Computed values

Q: What does rigid-ion Morse (force field) give for MgZn3O4 (space group Cc) (-2% biaxial strain in the (001) plane)?
A: The mean atomic volume is 11.6 Å³ per atom.

Q: What does DFT-PBEsol give for HfZr3Se8 (space group P-43m) (at 0.5 GPa)?
A: The calculated Eg (direct) is 0.414 eV.